DFT results

## CoPt2NiSi2 in R3m, at 20 GPa
WC results
density of states N(E) averaged over approximately E_F ± 0.2 eV: 0.293 states/eV per atom

## Ge3 Si5 Sn2 in R3m, uniaxially strained by +2.4% along [0001]
PBEsol results
density of states N(E) averaged over approximately E_F ± 0.2 eV: 0.076 states/eV per atom
elastic strain energy: 5.480 meV per atom
longitudinal stress in uniaxial tension (+) or compression (−): 3.146 GPa

## Fe2 Mo2 Nb1 Sc1 in Imm2, uniaxially strained by +1% along [010]
PBE results
density of states N(E) averaged over approximately E_F ± 0.2 eV: 1.016 states/eV per atom
elastic strain energy: 1.059 meV per atom
longitudinal stress in uniaxial tension (+) or compression (−): 2.505 GPa

## Cu1 Se1 in F-43m
AM05 results
density of states N(E) averaged over approximately E_F ± 0.2 eV: 0.786 states/eV per atom
average v_F: 5.405 10⁵ m/s
Voigt–Reuss–Hill shear modulus: 10.69 GPa
Young's modulus E in the Hill approximation: 30.65 GPa
elastic constant C11: 84.54 GPa
elastic constant C12: 73.87 GPa

## C3 Ta2 Zr1 in P-3m1
r²SCAN results
density of states N(E) averaged over approximately E_F ± 0.2 eV: 0.265 states/eV per atom

## Ag2 B1 K1 N2 in I4/mmm
RPBE results
remark: doubtful
density of states N(E) averaged over approximately E_F ± 0.2 eV: 0.077 states/eV per atom

## TaWMoRu in F-43m, +2% biaxial strain in the (001) plane
PBE results
density of states N(E) averaged over approximately E_F ± 0.2 eV: 0.830 states/eV per atom
average v_F: 3.598 10⁵ m/s
elastic strain energy: 18.09 meV per atom
mean biaxial stress (tension positive): 8.826 GPa

## Mo1 N2 Ru1 in P6₃/mmc
PBEsol results
density of states N(E) averaged over approximately E_F ± 0.2 eV: 0.701 states/eV per atom